* NH3 on O-precovered Ru(0001) (13.8 O/nm²), lateral cell area: 1.02 nm²: rev-vdW-DF2 (remark: this method missed its lab check on clean surfaces) adsorption energy (negative if bound) -0.65 eV, change in adsorption energy from the clean surface (positive if weaker) 0.53 eV
* O2* on Rh(211) at an acac precoverage of 1.7 nm⁻², 1.78 nm² cell, acac: acetylacetonate: optB88-vdW//rev-vdW-DF2 (remark: the same calculation in rev-vdW-DF2 missed its lab check on clean surfaces; an adsorbed state may be short-lived) adsorption energy (negative if bound) -2.30 eV
* MoCp(CO)2(NO) adsorbed on Mo(110) precovered with 9.1 CO per nm², 1.75 nm² cell: optB88-vdW//rev-vdW-DF2 (remark: the same calculation in rev-vdW-DF2 missed its lab check on clean surfaces; an adsorbed state may be short-lived) adsorption energy (negative if bound) -4.95 eV
* Hf(NEtMe)4 adsorbed on bare bixbyite Y2O3(111), coverage 0.52 per nm², intact: RPBE-D3//r2SCAN+rVV10 (remark: not checked against measurements) adsorption energy (negative if bound) -2.74 eV
* tmeda adsorbed on Co/Si-terminated CoSi2(110), tmeda: tetramethylethylenediamine: optB88-vdW//rev-vdW-DF2 (remark: the same calculation in rev-vdW-DF2 missed its lab check) adsorption energy (negative if bound) -1.61 eV, formation energy (against CH4(g), NH3(g) and H2(g)) 4.10 eV
* Ni(EtCp)2 adsorbed on Al/Ni-terminated NiAl(110) precovered with 7.3 CH3 per nm², lateral cell area: 1.64 nm²: rev-vdW-DF2 (remark: this method missed its lab check on clean surfaces) adsorption energy (negative if bound) -0.76 eV, change in adsorption energy from the clean surface (positive if weaker) 0.28 eV
* HNMe2 adsorbed on bare Si(111), with adatoms and rest atoms (2×2), molecular adsorption, coverage 0.65 nm⁻²: rev-vdW-DF2//r2SCAN+rVV10 (remark: the same calculation in r2SCAN+rVV10 missed its lab check) adsorption energy (negative if bound) -1.18 eV